1. W4Se7Te (space group P3m1), biaxially strained by +3% in the (0001) plane: PBE+D3(BJ) hole mass (harmonic mean over directions) 0.859 m_e, energy relative to the unstrained cell 23.72 meV/atom, mean in-plane stress, positive in tension 5.986 GPa
2. Pt3Cu (space group Pmmm), pressurized to 7.5 GPa: PBE density of states within about 0.2 eV of the Fermi level 1.347 states/eV per atom
3. Al2NP (space group P3m1), at 20 GPa: PBE volume 13.3 Å³/atom
4. baddeleyite-type HfO2, pressurized to 5 GPa: PBEsol (remark: doubtful) hole mass (harmonic mean over directions) 1.939 m_e